| crystal | symmetry | case | method | remark | result | experiment |
|---|---|---|---|---|---|---|
| Li atom at an interstitial site inside a suspended 2H-WSe2 monolayer | - | - | r²SCAN+rVV10 with spin–orbit coupling | the same atoms are lower as another defect; such values missed their lab check | transition level above valence band (0/-1) 1.08 eV; transition level below conduction band (0/-1) 0.33 eV; transition level relative to the vacuum level (0/-1) -4.01 eV; transition level above valence band (-1/-2) 1.90 eV; transition level below conduction band (-1/-2) -0.49 eV; transition level relative to the vacuum level (-1/-2) -3.19 eV | - |
| beta-Ga2O3 | C2/m | Sb on Ga's site, in its lowest form at each charge | r2SCAN meta-GGA | not checked against measurements | transition level above valence band (+2/0) 2.65 eV; pressure coefficient of the transition level's height above the valence band (+2/0) 30 meV/GPa; pressure coefficient of the transition level's depth below the conduction band (+2/0) 15 meV/GPa | - |
| diamond cubic silicon | Fd-3m | substitutional In atom (In_Si), energetically preferred configuration in each charge state | DD-r²SCAN | - | transition level above valence band (0/-1) 0.14 eV; pressure coefficient of the transition level's height above the valence band (0/-1) -2 meV/GPa; pressure coefficient of the transition level's depth below the conduction band (0/-1) -15 meV/GPa | Si (diamond, Fd-3m): defect level above the valence band 0.16 eV (for In, acceptor) |
| Fe_W–H_ad complex in free-standing monolayer 2H-WS2 | - | - | rev-vdW-DF2 | such values missed their lab check | transition level above valence band (+1/0) 0.46 eV; transition level below conduction band (+1/0) 1.40 eV; transition level relative to the vacuum level (+1/0) -5.47 eV; transition level above valence band (0/-1) 1.47 eV; transition level below conduction band (0/-1) 0.39 eV; transition level relative to the vacuum level (0/-1) -4.46 eV | - |
| Zr-site W in free-standing 1T-ZrS2 single layer | - | - | r²SCAN+rVV10 with spin–orbit coupling | such values missed their lab check | transition level above valence band (0/-1) 1.16 eV; transition level below conduction band (0/-1) 0.33 eV; transition level relative to the vacuum level (0/-1) -5.60 eV | - |
| substitutional Mg on the In site in freestanding InSe monolayer | - | - | HSE06 hybrid DFT | such values missed their lab check | transition level above valence band (+1/0) 0.71 eV; transition level below conduction band (+1/0) 1.56 eV; transition level relative to the vacuum level (+1/0) -5.73 eV; transition level above valence band (0/-1) 1.11 eV; transition level below conduction band (0/-1) 1.16 eV; transition level relative to the vacuum level (0/-1) -5.33 eV | - |
| α-aluminum oxide | - | interstitial Ru (Ru_i), spin state with total moment 1 μB for defect charge +3 and 0 μB for defect charge +2, metastable form of the defect at charge +2 | r2SCAN meta-GGA | this method missed its lab check | transition level above valence band (+3/+2) 1.68 eV; transition level below conduction band (+3/+2) 5.47 eV | - |
| cubic indium(III) arsenide | F-43m | interstitial Au (Au_i) | HSE06 + a hydrogenic model with r²SCAN's band mass | a lower state may be missing; spin-orbit coupling matters here, and is left out; less sure for a partly filled d or f shell; this method missed its lab check | transition level above valence band (+1/0) 0.43 eV; transition level below conduction band (+1/0) 0.00 eV | - |
| monoclinic hafnia | - | interstitial Ta (Ta_i), M_tot = 1 μ_B at q = 0, M_tot = 0 μ_B at q = -1 | r2SCAN meta-GGA | this method missed its lab check | transition level above valence band (0/-1) 4.22 eV; transition level below conduction band (0/-1) 0.36 eV | - |
| low quartz (silicon dioxide) | - | Hg-for-Si substitution (Hg_Si), spin state with total moment 1 μB for defect charge -1 and 0 μB for defect charge -2, metastable form of the defect at charge -2 | HISS | this method missed its lab check | transition level above valence band (-1/-2) 4.46 eV; transition level below conduction band (-1/-2) 4.52 eV | - |
| single S atom adsorbed on a suspended 2H-MoS2 monolayer | - | - | HSE06 hybrid DFT | depends on the cell's size; such values missed their lab check | transition level above valence band (+1/0) -0.25 eV; transition level below conduction band (+1/0) 2.47 eV; transition level relative to the vacuum level (+1/0) -6.62 eV | - |
| C on S's site in free-standing monolayer GaS | - | - | r²SCAN+rVV10 with spin–orbit coupling | such values missed their lab check | transition level above valence band (0/-1) 1.44 eV; transition level below conduction band (0/-1) 1.37 eV; transition level relative to the vacuum level (0/-1) -5.05 eV; transition level above valence band (-1/-2) 3.43 eV; transition level below conduction band (-1/-2) -0.63 eV; transition level relative to the vacuum level (-1/-2) -3.06 eV | - |
| zinc-blende gallium(III) arsenide | F-43m | Zn-for-Ga substitution (Zn_Ga) | HSE06 + a hydrogenic model with r²SCAN's band mass | spin-orbit coupling matters here, and is left out; not checked against measurements | transition level above valence band (0/-1) 0.03 eV; transition level below conduction band (0/-1) 1.33 eV | GaAs (F-43m): defect level above the valence band 0.031 eV (for Zn, shallow acceptor) |
| zinc-blende Si0.5Ge0.5 | - | W-for-Si substitution (W_Si), atomically ordered alloy, net magnetization 2 μB/cell (q = 0), 1 μB/cell (q = -1) | DD-r²SCAN | the same atoms are lower as another defect; the spin is unsure | transition level above valence band (0/-1) 1.07 eV; transition level below conduction band (0/-1) 0.03 eV | - |
| 4H-silicon carbide | P63mc | interstitial Ir (Ir_i), energetically preferred configuration in each charge state | r2SCAN meta-GGA | not checked against measurements | transition level above valence band (0/-1) 1.61 eV; pressure coefficient of the transition level's height above the valence band (0/-1) -6 meV/GPa; pressure coefficient of the transition level's depth below the conduction band (0/-1) 8 meV/GPa | - |
| 2H-aluminum nitride | - | S-for-N substitution (S_N), energetically preferred configuration in each charge state | HSE06 hybrid DFT | not checked against measurements | transition level above valence band (+1/0) 5.28 eV; pressure coefficient of the transition level's height above the valence band (+1/0) 15 meV/GPa; pressure coefficient of the transition level's depth below the conduction band (+1/0) 29 meV/GPa | - |